DFT results

Formula, Symmetry, Method, Remark, Result
Rb2HfO3, No. 64, r2SCAN0, without LO-TO splitting, highest-frequency Γ mode without LO–TO splitting 878 1/cm
InCr2Te4, No. 227, r2SCAN meta-GGA, -, V/N 29 Å^3/atom